When nine-layer rhombohedral barium ruthenate (uniaxial [0001] strain of -0.8%) is calculated with HSE06, the density of states within about 0.4 eV of the Fermi energy is 0.351 states/eV per atom, the ΔE vs. the undeformed cell is 0.623 meV atom⁻¹ and the uniaxial tensile stress (negative in compression) is -1.899 GPa.

We ran HISS+SOC on TaNb₂W₃ (#123) and found that its density of states within about 0.4 eV of the Fermi energy is 0.625 states/eV per atom.

When L12 CrPd₃ (-1.5% axial strain along [001] at fixed cross-section) is calculated with MS0, the density of states within about 0.4 eV of the Fermi energy is 1.021 states/eV per atom, the largest atomic spin magnetic moment is 3.318 μ_B, the ΔE vs. the undeformed cell is 2.362 meV atom⁻¹ and the uniaxial tensile stress (negative in compression) is -3.725 GPa.

When PdCd₂Au (#69) is calculated with AM05, the density of states within about 0.4 eV of the Fermi energy is 0.346 states/eV per atom.

We ran TM on Ti₄RuPtSi₄ (#12) and found that its density of states within about 0.4 eV of the Fermi energy is 0.712 states/eV per atom.

When Sb₄Al₃PAs₆ (#160) is calculated with optB86b-vdW, the density of states within about 0.4 eV of the Fermi energy is 0.146 states/eV per atom.

We ran HSE06 on θ-manganese mononitride and found that its density of states within about 0.4 eV of the Fermi energy is 0.205 states/eV per atom and its largest atomic spin magnetic moment is 3.737 μ_B. In experiments on MnN (θ, tetragonally distorted rocksalt, I4/mmm), the ordered moment is 3.3 μB (for Mn, 298 K, neutron powder diffraction).

When RuPb₂ (#140) is calculated with r2SCAN, the density of states within about 0.4 eV of the Fermi energy is 0.823 states/eV per atom and the maximum zone-centre vibrational frequency of the computational cell is 171.3 cm^-1.

When ordered SrPdSb₀.₇₅As₀.₂₅ (#44) is calculated with optB88-vdW (remark: doubtful), the density of states within about 0.4 eV of the Fermi energy is 0.720 states/eV per atom.

When WRu₃Si₂ (#123) is calculated with HSE06, the density of states within about 0.4 eV of the Fermi energy is 0.282 states/eV per atom.

When SrYPt₂Zn (#22) is calculated with r2SCAN, the density of states within about 0.4 eV of the Fermi energy is 0.493 states/eV per atom and the maximum zone-centre vibrational frequency of the computational cell is 206.0 cm^-1.

When BaSr3Hg4In4 (Pm) is calculated with PBEsol, the density of states within about 0.4 eV of the Fermi energy is 0.493 states/eV per atom, the Voigt–Reuss–Hill shear modulus is 22.91 GPa, the aggregate Young's modulus Y (VRH) is 57.98 GPa, the Poisson's ratio (Voigt–Reuss–Hill average) is 0.266, the longitudinal wave velocity of the polycrystalline aggregate is 2.984 km/s and the transverse wave speed cT in a polycrystalline solid is 1.686 km/s.

When Pt4S2Se5Te (P3m1) (+1.5% biaxial strain in the (0001) plane, other dimensions held) is calculated with r2SCAN+D3(BJ), the density of states within about 0.4 eV of the Fermi energy is 0.253 states/eV per atom, the ΔE vs. the undeformed cell is 6.573 meV atom⁻¹ and the average in-plane stress (tensile positive) is 3.300 GPa.

We ran PBEsol on WNi4 (I4/m) and found that its density of states within about 0.4 eV of the Fermi energy is 1.007 states/eV per atom and its maximum zone-centre vibrational frequency of the computational cell is 271.7 cm^-1.

We ran r2SCAN on Nb₂C (diniobium carbide) (#164) and found that its density of states within about 0.4 eV of the Fermi energy is 0.407 states/eV per atom.

We ran MN15-L on ordered Hf₀.₇₅Zr₀.₂₅Se₁.₂₅Te₀.₇₅ (#156) and found that its density of states within about 0.4 eV of the Fermi energy is 0.207 states/eV per atom.

We ran PBEsol on Mg₆La₄CuAg (#42) and found that its density of states within about 0.4 eV of the Fermi energy is 0.840 states/eV per atom, its Voigt–Reuss–Hill shear modulus is 19.99 GPa, its aggregate Young's modulus Y (VRH) is 51.47 GPa, its maximum zone-centre vibrational frequency of the computational cell is 262.1 cm^-1, its energy relative to the composition-weighted average of Mg₃La₂Ag and Mg₃La₂Cu in their Pmm2 forms is 1.986 meV atom⁻¹ and its Poisson's ratio (Voigt–Reuss–Hill average) is 0.287.

We ran HSEsol on Rh₃Pd₃Zn₃InGa₂ (#35) (at 2 gigapascals) and found that its density of states within about 0.4 eV of the Fermi energy is 0.243 states/eV per atom.

When FeIr₃ (#123) (+3.6% biaxial strain in (110), no Poisson relaxation) is calculated with PBEsol, the density of states within about 0.4 eV of the Fermi energy is 1.144 states/eV per atom, the maximum zone-centre vibrational frequency of the computational cell is 196.8 cm^-1, the largest atomic spin magnetic moment is 2.708 μ_B, the ΔE vs. the undeformed cell is 74.65 meV atom⁻¹ and the average in-plane stress (tensile positive) is 22.53 GPa.

We ran PBEsol on Ca4La2AlInO2 (I4/mmm) and found that its density of states within about 0.4 eV of the Fermi energy is 0.368 states/eV per atom, its Voigt–Reuss–Hill shear modulus is 42.68 GPa, its aggregate Young's modulus Y (VRH) is 103.8 GPa, its maximum zone-centre vibrational frequency of the computational cell is 315.9 cm^-1, its Poisson's ratio (Voigt–Reuss–Hill average) is 0.216 and its longitudinal wave velocity of the polycrystalline aggregate is 5.187 km/s.

We ran WC on VCrRu2 (P4/mmm) and found that its density of states within about 0.4 eV of the Fermi energy is 1.236 states/eV per atom, its degree of spin polarisation around EF is 43.06 % and its largest atomic spin magnetic moment is 2.009 μ_B.

We ran GAM on ZrTa₃Si₄Te₄ (#107) and found that its density of states within about 0.4 eV of the Fermi energy is 0.391 states/eV per atom.

We ran r2SCAN on TiVC₂ (#123) and found that its density of states within about 0.4 eV of the Fermi energy is 0.409 states/eV per atom, its Voigt–Reuss–Hill shear modulus is 212.9 GPa, its aggregate Young's modulus Y (VRH) is 512.5 GPa, its maximum zone-centre vibrational frequency of the computational cell is 688.8 cm^-1, its energy relative to the composition-weighted average of TiC and VC in their Fm-3m forms is 17.11 meV atom⁻¹ and its Poisson's ratio (Voigt–Reuss–Hill average) is 0.204.

When LaIr (#12) is calculated with PBEsol, the density of states within about 0.4 eV of the Fermi energy is 0.980 states/eV per atom.

We ran PBEsol on V₂MoRuN₂ (#5) (remark: doubtful: it relaxed to a cell whose proportions differ from the given one's by over 8%) and found that its density of states within about 0.4 eV of the Fermi energy is 0.669 states/eV per atom and its maximum zone-centre vibrational frequency of the computational cell is 727.5 cm^-1.

We ran vdW-DF-C09 on SnPbGeSi (#24) and found that its density of states within about 0.4 eV of the Fermi energy is 0.136 states/eV per atom.

We ran PBEsol on Sc₃Bi₂Se (#12) and found that its density of states within about 0.4 eV of the Fermi energy is 0.445 states/eV per atom.

When CoPt₃Si₈ (#65) is calculated with r2SCAN+SOC, the density of states within about 0.4 eV of the Fermi energy is 0.156 states/eV per atom.

When Mg₂LaYSc₂Pt₄ (#21) is calculated with HSE12s, the density of states within about 0.4 eV of the Fermi energy is 0.569 states/eV per atom and the energy relative to the composition-weighted average of MgLaScPt₂ and MgYScPt₂ in their I-4m2 forms is 0.304 meV atom⁻¹.

When MnPdPt₂O₆ (#65) is calculated with PBEsol+SOC (remark: not the ground state), the density of states within about 0.4 eV of the Fermi energy is 0.200 states/eV per atom, the largest atomic spin magnetic moment is 4.366 μ_B and the maximum absolute local orbital moment is 0.017 μ_B.

When ordered Hf₀.₅Zr₀.₅Pt₂Ni (#139) is calculated with sX-LDA, the density of states within about 0.4 eV of the Fermi energy is 0.367 states/eV per atom.

When TiMo₂Al₉ (#69) is calculated with HISS, the density of states within about 0.4 eV of the Fermi energy is 0.227 states/eV per atom, the Voigt–Reuss–Hill shear modulus is 113.3 GPa, the aggregate Young's modulus Y (VRH) is 270.1 GPa, the Poisson's ratio (Voigt–Reuss–Hill average) is 0.192, the longitudinal wave velocity of the polycrystalline aggregate is 8.128 km/s and the transverse wave speed cT in a polycrystalline solid is 5.019 km/s.